BaSrPt2Ge6 (Amm2, orthorhombic)
functional: r2SCAN meta-GGA
E_form: -0.66 eV/atom

In2Ga3P3As2 (R3m, rhombohedral)
functional: MACE-MPA-0 (machine-learned potential)
E_form: -0.30 eV/atom

Ga4As2PSb (I-4)
functional: BEEF-vdW
E_form: -0.30 eV/atom

KAg2CuO2 (I4/mmm, tetragonal)
functional: SOGGA
E_form: -0.33 eV/atom

Ta3Ni (Pm-3n, cubic)
functional: HSE06 hybrid DFT
E_form: -0.04 eV/atom

Y2RuFeZn (Imm2, orthorhombic)
functional: DFT (PBEsol)
E_form: -0.21 eV/atom

LiHfIrGe (F-43m)
functional: RPA@r2SCAN
E_form: -0.75 eV/atom

Bi2Sn3Sb6 (R3m)
functional: r2SCAN meta-GGA
E_form: 0.03 eV/atom

MgScAgNi (F-43m, cubic)
functional: DFT (PBEsol)
E_form: -0.26 eV/atom

BeZn2Te3 (Cmc21, orthorhombic)
functional: optB86b-vdW
remark: doubtful: it includes the strain energy of another functional's geometry
E_form: -0.39 eV/atom

Ba2AsCl (P4/mmm)
functional: HSE06 hybrid DFT
E_form: -1.82 eV/atom

Mg4STe3 (Amm2, orthorhombic)
functional: DFT (PBEsol)
E_form: -0.93 eV/atom

MoMn2Si (Fm-3m, cubic)
functional: DFT (PBEsol)
E_form: -0.36 eV/atom

Ag2HgGeS3Se (Cm, monoclinic)
functional: PET-OMat-S+D3(BJ) (machine-learned potential)
E_form: -0.24 eV/atom

Nb3Mo2 (I4/mmm, tetragonal)
functional: r2SCAN meta-GGA
E_form: -0.12 eV/atom

In7AlAs8 (F-43m, cubic)
functional: DFT (PBEsol)
E_form: -0.22 eV/atom